Simulation summary

one-shot HSE06 on r2SCAN+rVV10 orbitals and geometries predicts that a slab model of the tetragonal Hf0.5Zr0.5O2 (100) surface (P42/nmc, free-standing, 8 cation layers) (Miller indices referred to a 3.6 × 3.6 × 5.2 Å cell, alternating Hf and Zr planes, 2 H2O adsorbed per 37 Å² cell on each surface) (remark: not checked against measurements; sensitive to the arrangement of H; the k-mesh can miss a band edge) has an E_vac − E_CBM(bulk) averaged over both faces of 0.29 eV.